Compound & Case & Theory & Remark & Result \\
\hline
In_P in the vicinity of the Al$_{2}$O$_{3}$/InP(001) (In-terminated) interface & 7.8 Å into the InP from interface 2, the lower cation-terminated (001) face of InP against Al2O3, at a site bonded to 4 In & HSE06 & one site in one model; its depth differs with its charge & net spin moment (charge state +4) 0.00 μB; length of the In atom's shortest bond, to P (charge state +4) 2.811 Å; intrinsic atomic orbital (IAO) charge of the In atom (charge state +4) 0.23 e \\
the reaction Ru(acac)2(CO)2* → Ru(CH3C(O)CHC(CH2)O)(acac)(CO)2* + H* on Ru(0001) precovered with 4.4 C2H5 per nm² & 1.59 nm² cell, acac: acetylacetonate & harmonic transition-state theory on rev-vdW-DF2 & this method missed its lab check on clean surfaces' barriers; the layer rearranges into a higher form than its reference, and a lower one may exist; the search may have missed a lower arrangement of the layer; any barrier to entering the layer is left out; may be too fast, as any rise to the separated fragments isn't counted & log10 of the reaction probability per collision from the gas (300 °C, if the layer doesn't block it) 0.0 \\
bare Co(0001) & C atom (bonded to O, and to 3 Co of the surface) of intact adsorbed CO, coverage 1.19 per nm² & RPBE ΔSCF on r2SCAN+rVV10 geometries & - & core-level C 1s binding energy (from the Fermi level, calibrated to one measured line) 285.13 eV \\
a-In–Ga–Zn–O with cation ratio In:Ga:Zn = 1:3:6 & O atom (of a hydroxyl; neighbours Ga at 1.93 Å (which has 4 O), Ga at 1.98 Å (4 O); H at 0.975 Å; 0.98 Å from the defect) at interstitial H (charge +1; as a hydroxyl; nearest metals Ga at 2.4 Å, Ga at 2.5 Å, Zn at 2.8 Å, In at 3.4 Å and Zn at 3.5 Å) & LAK ΔSCF on r2SCAN geometries & a learned potential made the glass; without the cell's charged background, about 0.2 eV higher per unit of positive charge & core-level O 1s binding-energy shift (relative to its element's mean in the defect-free film) 2.71 eV \\